Computed values

- ordered Si2.5Ge0.5P4 (Pm): PET-OMat-S (machine-learned potential) E_form 0.06 eV/atom
- As2 Ga1 In3 P2 (Cm): PET-MAD-S 1.6 (machine-learned potential) E_form -0.38 eV/atom
- ordered Hf0.25Zr0.75S2 (P-4m2): WC (remark: doubtful: it includes the strain energy of another functional's geometry) E_form -1.41 eV/atom
- ordered Si1.5Ge1.5P4 (Pm): WC (remark: doubtful: it includes the strain energy of another functional's geometry) E_form 0.13 eV/atom
- SnGe2SeTe2 (P-3m1): PET-OMat-S (machine-learned potential) E_form -0.17 eV/atom
- Al2 B2 N3 P1 (Pm): GGA-PBEsol E_form -0.88 eV/atom
- Hf1 O4 V1 (R-3m): GGA-PBE (remark: doubtful: it includes the strain energy of another functional's geometry) E_form -2.62 eV/atom
- Pb1 S1 Se1 Zn1 (R3m): GGA-PBEsol E_form -0.46 eV/atom
- delafossite PtCoO2: GGA-PBEsol E_form -0.94 eV/atom
- Cd1 Cl1 S2 Sc1 (P2/m): WC E_form -1.24 eV/atom
- S2 Se2 Sn1 W1 (Cm): DFT-LDA (remark: doubtful: it includes the strain energy of another functional's geometry) E_form -0.37 eV/atom
- Mg4 Sr1 Ti1 (P-6m2): GGA-PBE (remark: doubtful: it includes the strain energy of another functional's geometry) E_form 0.18 eV/atom
- Cr1 S4 V1 (P-6m2): DFT-LDA (remark: doubtful) E_form -1.07 eV/atom
- Cr3Si (Pm-3n): GGA-PBE E_form -0.35 eV/atom [expt.: formation enthalpy = -30 kcal/mol (298 K)]
- α′-Ag3In (Pm-3m): PET-MAD-S 1.6 (machine-learned potential) E_form -0.03 eV/atom
- Ag1 Ga8 Na1 (C2/m): rVV10 (remark: doubtful: it includes the strain energy of another functional's geometry) E_form 0.00 eV/atom
- α-quartz SiO2 (P3221): r²SCAN E_form -3.03 eV/atom [expt.: formation enthalpy = -3.144 eV/atom (α-quartz, rotating-bomb calorimetry)]
- Al1 C3 Ti2 W2 (P3m1): PET-OMat-S (machine-learned potential) E_form -0.43 eV/atom
- ordered Hf0.25Zr0.75Se2 (C222): DFT-LDA E_form -1.20 eV/atom
- Sn2Ge5Pb (R3m): GGA-PBEsol E_form 0.15 eV/atom
- CoCuSn (P63/mmc): GGA-PBEsol E_form 0.11 eV/atom
- C4 Ge1 Pb5 (R3m): GGA-PBE E_form 1.29 eV/atom
- As1 Ba1 Bi1 Hf1 (R3m): GGA-PBE E_form -0.75 eV/atom
- Ga1 In2 O6 Sc1 (R3): GGA-PBE E_form -2.06 eV/atom